antifluorite potassium sulfide; PBE0; calculated largest gap near E_F: 4.042 eV; calculated energy separation between the highest filled and lowest empty states: 4.042 eV
Ga2InAs3 [Cm, No. 8]; SevenNet-l3i5 (machine-learned potential); E_f: -0.3 eV atom⁻¹